r2SCAN + transition-state theory gives H at an interstitial site in amorphous In-Ga-Zn oxide (In:Ga:Zn = 1:1:4 at. ratio) (156-atom supercell, sample 1) (remark: a learned potential made the glass; the activation energy is too high, to judge by measurements) a log10 of the defect diffusion coefficient in cm²/s for charge state +1 at 100 °C of -15.8, a log10 of the defect diffusion coefficient in cm²/s for charge state +1 at 200 °C of -12.8, a log10 of the defect diffusion coefficient in cm²/s for charge state +1 at 300 °C of -10.7 and a log10 of the defect diffusion coefficient in cm²/s for charge state +1 at 400 °C of -9.3.